DFT results

crystal; symmetry; case; functional; remark; result
GaAlP2; P-4m2, no. 115; -; DFT-PBE; -; volume 21 Å³/atom
GeSnSSe; P4/mmm, no. 123; -; PET-OMat-S (machine-learned potential); -; "shear modulus (Hill average) 28.82 GPa; Young's modulus (Hill average) 74.30 GPa; elastic constant C11 91.49 GPa; elastic constant C12 61.99 GPa; elastic constant C13 18.39 GPa; elastic constant C33 147.8 GPa"
Cd2ZnS3; P3m1, no. 156; -; DFT-PBEsol; -; formation energy -0.7 eV/atom
lead(II) bromide (PbBr2); -; sheet, double layer, interlayer rotation 180°, Br over a subsurface Br site; rev-vdW-DF2; -; ionization energy 7.2 eV
Na4SiGeO6; Cm, no. 8; SL with (m, n) = (1, 1); DFT (LDA); -; formation energy -2.4 eV/atom
HfTiZr2N4; P-6m2; 3 + 3 superlattice; PET-OMAD-S (machine-learned potential); -; volume 11 Å³/atom
Zn4TeSSe2; P3m1; 2 + 2 superlattice; PBE+D3; -; mean electron effective mass 0.11 m_e
vanadium disulfide (VS2); -; sheet, bilayer, parallel stacking, S over V; PBE+D3(BJ); -; "density of states within about 0.2 eV of the Fermi level 0.396 states/eV per atom; spin polarisation near the Fermi level -27.36 %; largest spin moment on one atom 0.817 μB; binding energy of the two layers 0.560 J/m²"
gallium selenide (GaSe); -; sheet, double layer, interlayer rotation 180°, Se at the Ga top site; rev-vdW-DF2; -; theoretical band gap 1.4 eV
titanium disulfide (TiS2); -; sheet, bilayer, one layer rotated by 180°, S directly above S; vdW-DF2; -; binding energy of the two layers 0.282 J/m²
Li4TeSeO6; P1, no. 1; SL with (m, n) = (1, 1); DFT (LDA); -; formation energy -1.8 eV/atom
YNiIr; Imma, no. 74; SL with (m, n) = (1, 1); DFT-PBEsol; -; mean distance from Ni to its 6 nearest neighbours 2.550 Å
TiWV2O8; P2, no. 3; SL with (m, n) = (1, 1); DFT-r2SCAN; -; theoretical band gap 0.2 eV
Ga2SeS; -; sheet; PBE+D3+SOC; doubtful; electron affinity 3.7 eV
NbW2CrAs2; P4mm; -; DFT-PBE; -; "density 11.49 g/cm³; mean distance to the nearest neighbour 2.614 Å; lattice constant a 3.253 Å; lattice constant c 9.045 Å; mean distance from As to its 14 nearest neighbours 2.981 Å"
SrCaCo2O4; P4/mmm, no. 123; SL with (m, n) = (1, 1); BLYP; -; "density of states within about 0.4 eV of the Fermi level 0.715 states/eV per atom; spin polarisation near the Fermi level -76.08 %; largest spin moment on one atom 1.803 μB"